First-principles data

Crystal & Symmetry & Theory & Bulk elastic modulus [GPa] \\
\hline
tetragonal CaLuZn & No. 107 & DFT-HSE06 & 38 \\
Ba2BN2Cl & R-3m & DFT-PBEsol & 45 \\
monoclinic Mo$_3$TaSe$_6$Te$_2$ & No. 10 & rVV10 & 42 \\
rhombohedral Ta$_2$W$_3$Ti$_2$ & No. 166 & EAM (force field) & 203 \\
monoclinic Al$_2$IBr & No. 12 & r2SCAN+D3(BJ) & 14 \\
orthorhombic Rb$_2$PN$_5$ & No. 69 & DFT-PBEsol & 19 \\
cubic W$_2$ZnS$_4$ & No. 227 & PET-MAD-S 1.6 (machine-learned potential) & 130 \\
trigonal Nb$_4$W$_3$Mo$_2$ & No. 164 & PET-OMAD-S (machine-learned potential) & 218 \\